First-principles data

crystal & symmetry & system & theory & result \\
\hline
Pd4Ni & I4/m & - & optPBE-vdW & DOS within ~0.4 eV of E_F 1.567 states/eV per atom; spin polarisation of the electronic states near the Fermi level -38.98 %; largest atomic spin magnetic moment 0.935 Bohr magnetons \\
AgAlTe2 & I-42d & Mo substituting for Al, 1 in 8 & r²SCAN & total magnetic moment per cell 1 Bohr magnetons; largest atomic spin magnetic moment 0.796 Bohr magnetons \\
Mg2CdHgSe4 & Cm & - & r²SCAN & hole eff. mass (directional harmonic avg.) 0.371 m₀ \\
lanthanum oxide(0001) surface & R-3c, #167 & 7.7-Å-thick slab & HSE & mean NN distance 2.288 Å; z_max − z_min of the slab's atomic positions 6.480 Å; shortest nearest-neighbor distance 2.175 Å \\